DFT results

hexagonal NaSm3SiS7 (space group No. 173)
functional: HSE
D_calc: 4.74 g/cm3
energy above the convex hull of competing phases: 32 meV atom⁻¹
experiment: density 4.935 g/cm³ (hexagonal, single crystal, X-ray density)

CrRhF6 (space group R-3), temperature: 300, mass of: Rh, mass: 27.0
functional: Boltzmann equation in the hybrid HSE06, with Rh's mass set to 27
remark: without scattering by spins
HSE06 phonon thermal conductivity in the b direction at 300 K from Boltzmann transport theory with one element's mass artificially altered: 16.06 W/mK
κ_lat,c (300 K, BTE, HSE06, mass substitution on one element): 25.28 W/mK

monoclinic In2Te3Se2 (space group No. 8)
functional: r²SCAN+rVV10
ΔEf: -0.39 eV atom⁻¹

rhombohedral Pb2ZnMoO6 (lead zinc molybdenum oxide) (space group No. 146)
functional: r²SCAN+U
volume: 13.1 Å^3/atom